Calculated properties

* Ti2GeO6 (C222): revTPSS (remark: doubtful: the cell and its end members may not have kept one structure) mixing enthalpy with respect to P6222 TiO₂ and P6222 GeO₂ -20.30 meV/atom